Computed values

1. glassy La₂Si₂O₇, reaction La-O + NH3 → La-NH2 + H-O of one molecule with one La-O bond, product side, one reacting bond of 2.36 Å picked for a low-energy TS, attacked La centre bearing 7 O, departing O bearing 3 La at 109° and 110° to the reacting bond: r2SCAN+rVV10 (remark: a learned potential made the glass; other bonds change too; the attacked bond doesn't fully break) Bader charge of the attacked La 2.20 e, Bader charge of the leaving O -1.35 e, Bader charge of the molecule's N -1.42 e, Bader charge of the transferred H 0.60 e